According to r²SCAN with independent particles and HSE06's gap, AgInS2 in Pna21 (gap: HSE06, wavelength: 589, thickness: 500) has a polarization anisotropy of the absorption onset of 0.08 eV, an optical absorption coefficient α at 589 nm of 5.39 per μm, a theoretical maximum solar cell efficiency for a film 500 nm thick of 28.2 % and a high-frequency dielectric constant ε$_∞$ in the independent-particle approximation of 5.98.